formula	space group	case	method	result
tetragonal Ni7GaP2	I4/mmm, #139	-	DFT (PBEsol)	min. optical phonon freq. at Γ (imag. as negative) 119.2 cm⁻¹
CrRh6Ga	P4/mmm	neutral Cr-on-Ga antisite, 32-atom cell	DFT (PBEsol)	electronic DOS in a window of about ±0.4 eV centered on the Fermi energy 0.932 states/eV per atom; spin polarisation in the vicinity of the Fermi level 11.42 %; total magnetization of the cell 2.016 Bohr magnetons; maximum site-projected spin moment 1.038 Bohr magnetons